Simulation summary

Within HSE06 hybrid DFT, Rb5RuO4F2 [Amm2] is found to have a computed band gap of 1.80 eV. PuBr2Cl6 [C2/c] was studied in r2SCAN+rVV10, where its hole mass (along c) equals 1.5 m_e and its hole mass (normal to the bc plane) equals 47 m_e. Cd4ZnTe5 [R3m] was studied in r2SCAN+rVV10, where its electrons per atom (filled shells, Cd 4d) equals 10, its band centre from the valence band top (filled shells, Cd 4d) equals -8.37 eV, its electrons per atom (filled shells, Zn 3d) equals 10, its band centre from the valence band top (filled shells, Zn 3d) equals -6.85 eV, its electrons per atom (filled shells, Te 5s) equals 1.9 and its band centre from the valence band top (filled shells, Te 5s) equals -10.88 eV. Sr2PdIn3 [P63/mmc] was studied in r2SCAN meta-GGA, where its wavelength (dip in reflectance) equals 560 nm and its reflectance (dip in reflectance) equals 51 %. MnPt8Ga2 [C2/m] was studied in r2SCAN meta-GGA, where its volume equals 15.1 Å³/atom. Within r2SCAN meta-GGA, Ni2CuGa2 [P4/mbm] is found to have an electrons per atom (filled shells, Ni 3d) of 8.9, a band centre from the Fermi level (filled shells, Ni 3d) of -2.13 eV, an electrons per atom (filled shells, Cu 3d) of 9.8, a band centre from the Fermi level (filled shells, Cu 3d) of -2.85 eV, an electrons per atom (filled shells, Ga 4s) of 1.2 and a band centre from the Fermi level (filled shells, Ga 4s) of -7.45 eV. Ca6Tc2N6H [R-3] was studied in r2SCAN meta-GGA, where its energy of formation equals -1.01 eV/atom. Co(N2H5)2(SO4)2 [P-1] was studied in r2SCAN+U+rVV10 shifted to the HSE06 gap, where its onset of direct absorption at 1 per μm equals 5.83 eV, its computed onset above band gap equals 0.81 eV, its onset of direct absorption at 10 per μm equals 5.96 eV, its direct absorption at 589 nm equals 0.00 per μm and its efficiency of an ideal solar cell 0.5 μm thick by direct absorption equals 0.0 %. Within r2SCAN meta-GGA, Sr2Ir4GaGe3 [P-4m2] is found to have a width of hyperbolic range of 0.00 eV and a mean interband ε2 from 800 to 2500 nm of 36. TlGa3Cl8 [C2/m] was studied in r2SCAN+rVV10, where its mean electron mass equals 1.40 m_e. Mg3In3Sn2 [Pmmm] was studied in r2SCAN meta-GGA, where its energy of formation equals -0.07 eV/atom. Within r2SCAN meta-GGA, CoPaNpS4 [P-1] is found to have an electron density of states mass of 7.9 m_e, an effective density of conduction states at 300 K of 5.6e+20 per cm³, a distance to the next conduction band of its spin of 0.05 eV, a hole mass of 1.2 m_e, a hole density of states mass of 1.3 m_e and an effective density of valence states at 300 K of 3.7e+19 per cm³.